Q: What does r²SCAN+rVV10 give for N3H13S2O8 (space group C2)?
A: The average volume of nitrogen atoms by Bader partitioning is 15.2 Å^3, the average volume of hydrogen atoms by Bader partitioning is 2.4 Å^3, the average volume of sulfur atoms by Bader partitioning is 3.6 Å^3 and the average volume of oxygen atoms by Bader partitioning is 16.9 Å^3.

Task: estimate the r²SCAN+rVV10 result for Y4PTe2S (space group P2/m).
Answer: C11 142 GPa, C12 37.8 GPa, C13 55.0 GPa, C22 144 GPa, C23 55.3 GPa and C33 133 GPa

Q: What does r²SCAN+U give for PaMn2YO8 (space group C2)?
A: The average Bader charge of Y is 2.27 e, the average Bader charge of Mn is 2.01 e, the average Bader charge of Pa is 3.00 e and the average Bader charge of O is -1.16 e.

Q: What does r²SCAN+U shifted to the HSE06 gap give for MnGeO4 (space group Cmmm)?
A: The zero-frequency electronic refractive index is 2.37, the high-frequency dielectric constant is 5.62, the RI at 589 nm is 2.50, the zero-frequency electronic birefringence Δn(0) is 0.191, the birefringence (λ = 589 nm) is 0.215 and the direct absorption onset at α = 1 μm⁻¹ is 3.12 eV.